First-principles data

We ran r2SCAN+SOC on C10H14O5 [P-1, no. 2] and found that its spin splitting ΔE_VB is 0.00 meV, its spin-splitting parameter α of the valence band is 0.00 eV Å, its spin-orbit-induced spin splitting in the conduction band is 0.00 meV and its CB spin-splitting coefficient α is 0.00 eV Å.
We ran r²SCAN on Li2PbUO6 [R3, no. 146] and found that its U 5f orbital occupancy per atom is 2.4, its U 5f-band center vs. VBM (occupied states) is -1.82 eV, its O 2p orbital occupancy per atom is 4.8 and its O 2p-band center vs. VBM (occupied states) is -1.97 eV.
When C16H13NO4 [P-1] is calculated with r2SCAN+rVV10, the average Bader volume of C is 10.1 Å³, the average Bader volume of H is 6.1 Å³, the average Bader volume of O is 15.4 Å³ and the average Bader volume of N is 7.1 Å³.
When Ca2RhPtSn4 [Amm2, no. 38] is calculated with r²SCAN, the plasma frequency is 4.32 eV, the v_F,rms is 6.70 ×10⁵ m/s, the ρλ is 18.6 ×10⁻¹⁶ Ω m², the minimum plasma frequency is 3.93 eV, the maximum Drude plasma frequency is 4.65 eV and the product of bulk resistivity and mean free path (ρ_0λ) along the optimal axis is 15.3 ×10⁻¹⁶ Ω m².
We ran r2SCAN+rVV10 on Y4CI5 [C2/m] and found that its Y–C nearest-neighbor distance is 2.41 Å and its Y–I nearest-neighbor distance is 3.05 Å.
When CuZn3InS5 [P1] is calculated with r²SCAN, the elastic constant C45 is 0.1 GPa, the elastic constant C46 is 0.0 GPa and the elastic constant C56 is 0.0 GPa.
We ran r2SCAN+rVV10 on Cs4AgI3 [Cmmm, no. 65] and found that its m_h* along c is 1.5 mₑ and its m_h* (∥ b) is 18 mₑ.
We ran r²SCAN on YPd5Al2 [I4/mmm, no. 139] and found that its wavelength of the reflectance dip is 580 nm and its reflectance at the dip minimum is 45 %.